Computed values

compound	case	functional	remark	result
W(CO)5 + H2S → WH(SH)(CO)5 (gas phase, oxidative addition)	-	ωB97X-D3(BJ)	the path may end in a higher isomer of the product	d(S–H) of the broken bond in the product 4.03 Å; Mayer bond order between the formerly bonded S and H atoms in the product 0.04; new W–S bond length in the product 2.49 Å; Mayer bond order of the new W-S bond in the product 0.91; new W–H bond length in the product 1.73 Å; Mayer bond order of the new W-H bond in the product 0.68
non-crystalline Ga-Zn oxide of metal composition Ga:Zn = 2:1	O atom (bonded to 2 Ga and 1 Zn; 3.90 Å from the defect) at an O vacancy (charge 0; the missing O was bonded to 2 Ga and 1 Zn; nearest metals Ga at 1.5 Å, Ga at 1.6 Å, Zn at 2.4 Å, Zn at 3.1 Å and Ga at 3.2 Å)	LAK on r2SCAN geometries	such values missed their lab check; a learned potential made the glass	¹⁷O NMR quadrupolar coupling parameter C_Q 5.34 MHz